Calculated properties

We ran r²SCAN, Reuss's bound at 300 K on Heusler AlZrCo<sub>2</sub> and found that its bulk modulus (Reuss bound) at room temperature calculated with r²SCAN is 143.5 GPa.
We ran r²SCAN, Reuss's bound at 300 K on cubic AlMn<sub>3</sub>C (space group #221) and found that its bulk modulus (Reuss bound) at room temperature calculated with r²SCAN is 112.9 GPa.
When orthorhombic GaLa<sub>3</sub>O<sub>6</sub> (space group #36) is calculated with r²SCAN, Reuss's bound at 300 K, the bulk modulus (Reuss bound) at room temperature calculated with r²SCAN is 117.5 GPa.
When triclinic Mo<sub>2</sub>EuKO<sub>8</sub> (space group #2) is calculated with r²SCAN, Reuss's bound at 300 K, the bulk modulus (Reuss bound) at room temperature calculated with r²SCAN is 44.7 GPa.